DFT results

We ran r²SCAN+D3(BJ) on C18H12N4 (P-1) and found that its longest distance from C to its first shell of neighbours is 1.441 Å.
We ran HSE06+D3 on C14H4S12 (P-1, triclinic) (+1% uniaxial strain along [010]) and found that its longest distance from C to its first shell of neighbours is 1.348 Å and its mean transverse strain is -0.250 %.